Calculated properties

With B3LYP-D4/C-PCM, we obtain for the third transition state in the aqueous cleavage of the Si-O bond of SiF3-OB(OH)2 (a cluster model of borosilicate glass) by acid hydrolysis with H3O⁺ (3 further explicit waters, etchant at 1 mol/L, associative path; at this point: H transfer) a Si-O distance (bond to the leaving group) of 1.849 Å and a magnitude of the imaginary frequency of 276 cm-1.